{"compound": "CoNi₃Ge₂Si₂", "space_group": "Amm2", "system": "neutral silicon vacancy (10-fold site), 32-atom supercell, referenced to the pure elements", "method": "LDA", "remark": "doubtful: it includes the strain energy of another functional's geometry", "formation energy E_f [eV]": 2.62}
{"compound": "GeSi₅", "space_group": "P6̄m2", "system": "neutral silicon vacancy (site 2 of 5), simulation box of 48 atoms", "method": "r2SCAN+rVV10", "computed HOMO-LUMO gap [eV]": 0.020}
{"compound": "Ca₃Co₂O₆", "space_group": "R3̄c", "system": "magnesium replacing cobalt (site 1 of 2), 1/8 substitution", "method": "r2SCAN", "substitutional energy [eV]": -3.30}
{"compound": "BeSiSb₂", "space_group": "I4̄2d", "system": "(110) surface plane, film 6.1 angstroms in thickness", "method": "TASK", "remark": "doubtful", "work function Φ [eV]": 5.11}